Computed values

formula & symmetry & system & theory & remark & result \\
\hline
Cu$_{2}$Ag$_{2}$Ni$_{3}$ & C2/m & - & HSE12s & doubtful: the cell isn't fully relaxed & mean density of states in a window of roughly ±0.2 eV centred on E$_{F}$ 0.240 states/eV per atom; spin polarisation near the Fermi level -7.71 %; maximum spin magnetic moment on a single atom 1.025 μ_B \\
SrPtSn2 & Cmcm & - & PET-MAD-S 1.6 (machine-learned potential) & - & V/N 26.4 Å³/atom \\
FePdPt2Ni4 & P-4m2 & at 3 GPa & EAM (force field) & - & V/N 12.0 Å³/atom \\
Ni3Pt4Cu & P4/mmm & - & EAM (force field) & - & lowest ω$_{opt}$(Γ) (< 0 if imaginary) 50.04 1/cm \\
In$_{5}$N$_{2}$Sb$_{3}$ & Imm2 & - & DFT-LDA & - & heat of formation 0.00 eV per atom \\
HgPbBaO$_{2}$Cl$_{2}$ & Cm & - & DFT-LDA & doubtful: it includes the strain energy of another functional's geometry & heat of formation -1.76 eV per atom \\
SrMnSn & P4/nmm & at 1.5 GPa & GAM & - & magnetization M 0.00 μ_B/atom \\
ZnPtVLi & F$\bar{4}$3m & - & r²SCAN & - & V/N 13.3 Å³/atom \\
Co$_{6}$MoTi & P$\bar{6}$m2 & biaxially strained by -3% in the (0001) plane, cell otherwise fixed & SCAN & - & mean density of states in a window of roughly ±0.2 eV centred on E$_{F}$ 0.676 states/eV per atom \\
gadolinium vanadate & P2/c & at the lattice parameters of GdTaO$_{4}$ & r²SCAN & - & maximum spin magnetic moment on a single atom 6.752 μ_B \\
Ti3SbO2 & P-3m1 & at 12 GPa & PET-OMat-S (machine-learned potential) & - & V/N 12.2 Å³/atom \\
Al$_{2}$Cr$_{3}$MoC$_{2}$ & P3m1 & - & GGA-PBEsol & - & elastic stiffness c33 373.5 GPa; elastic stiffness c44 144.9 GPa; ν (Hill average) 0.220; longitudinal sound velocity v$_{l}$ (polycrystalline) 8.049 km/s; transverse elastic wave velocity in the polycrystal 4.824 km/s; θ$_{D}$ from the mean sound velocity 706.4 K \\
Mo4CrSi3 & I4/mcm & - & MACE-MPA-0 (machine-learned potential) & - & bulk modulus 264 GPa \\
AuCr$_{4}$GeC$_{2}$ & P$\bar{6}$m2 & - & SevenNet-0 (machine-learned potential) & - & Hill-averaged shear modulus G$_{H}$ 65.63 GPa; Hill-averaged Young's modulus 178.2 GPa; elastic stiffness c11 298.9 GPa; elastic stiffness c12 188.0 GPa; elastic stiffness c13 145.3 GPa; elastic stiffness c33 322.4 GPa \\
Mo$_{2}$LaSiGeC & P4mm & - & WC & - & mean density of states in a window of roughly ±0.2 eV centred on E$_{F}$ 0.497 states/eV per atom \\
Pb$_{3}$Pt$_{2}$Se$_{3}$Te$_{2}$ & R$\bar{3}$m & - & r²SCAN-L & - & mean density of states in a window of roughly ±0.2 eV centred on E$_{F}$ 0.443 states/eV per atom \\